Simulation summary

DFT (r2SCAN) gives GaIr$_{4}$La$_{2}$Si$_{3}$ (P$\bar{4}$m2, No. 115) a bulk modulus K of 172 GPa.
hybrid DFT (HSE06) predicts that Ca2RhIr3P4 (P-4m2) has a calculated fundamental gap including spin–orbit effects of 0.00 eV.
DFT (r2SCAN) gives SrCoNi (Imma) a magnitude of e²qQ/h at the Ni site of 10.8 MHz, a highest ν$_{NQR}$(Ni) of 5.60 MHz, an electric field gradient V$_{zz}$ at Co of -6.25 ×10²¹ V/m², a Co quadrupolar asymmetry parameter η$_{Q}$ of 0.60, a magnitude of e²qQ/h at the Co site of 63.5 MHz and a highest ν$_{NQR}$(Co) of 13.1 MHz.
DFT (r2SCAN) gives MgIn3Ga3 (R-3) (remark: elastically unstable) a C15 of 0.0 GPa.
r2SCAN + SOC predicts that YPSe2S2 (P-1) has a valence-band spin-splitting energy of 0.00 meV, a VB spin-splitting coefficient α of 0.00 eV Å, a SOC-induced conduction-band spin splitting of 0.00 meV and a spin-splitting coefficient α$_{CB}$ of 0.00 eV Å.
DFT (r2SCAN) gives GaAuSr$_{2}$ (P2$_{1}$/m, No. 11) a spectral width of the hyperbolic regime of 0.00 eV and an average interband ε₂ between 800 and 2500 nm of 30.
DFT (r2SCAN) gives ZrTiRu (Imma) an ε″ (interband, 0.5 eV) of 64, an ε″ (interband, 0.75 eV) of 59, an ε″ (interband, 1 eV) of 51, an ε″ (interband, 1.25 eV) of 45, an ε″ (interband, 1.5 eV) of 37 and an ε″ (interband, 2 eV) of 26.
DFT (r2SCAN) gives Ta4Ir5Al (Pmmm) a 5d-projected electron count per Ta site in the occupied bands of 3.9, a barycentre of the filled part of the Ta 5d band referenced to the Fermi energy of -3.15 eV, a 5d-projected electron count per Ir site in the occupied bands of 7.9, a barycentre of the filled part of the Ir 5d band referenced to the Fermi energy of -3.49 eV, a 3p-projected electron count per Al site in the occupied bands of 2.3 and a barycentre of the filled part of the Al 3p band referenced to the Fermi energy of -4.50 eV.